Computed values

MoOCl4(ads) → MoOCl3(ads) + Cl(ads) on Mo(321) at a Cl precoverage of 7.2 nm⁻², 1.11 nm² cell | harmonic transition-state theory on rev-vdW-DF2 (remark: this method missed its lab check on clean surfaces' barriers; the saddle has no imaginary mode on a rigid slab; the layer rearranges into a higher form than its reference, and a lower one may exist; any barrier to entering the layer is left out; may be too fast, as any rise to the separated fragments isn't counted) | log10 of the unblocked reaction probability per gas-surface encounter at 300 °C (no blocking by the layer): 0.0
conversion of adsorbed Ir(acac)(CO)2 into Ir(CH3C(O)CC(CH3)O)(CO)2* and H* on Ir(111) pre-covered with 11.2 Al atoms nm⁻², 1.61 nm² cell, acac: acetylacetonate | harmonic transition-state theory on rev-vdW-DF2 (remark: this method missed its lab check on clean surfaces' barriers; the barrier may be far too high, as the path may not begin at the reactant's lowest pose; the surface itself rearranges; the search may have missed a lower arrangement of the layer; the barrier may be too low, as DFT didn't follow the whole path; may be too fast, as any rise to the separated fragments isn't counted) | log10 of the reaction probability per incident gas molecule at 300 °C: 0.0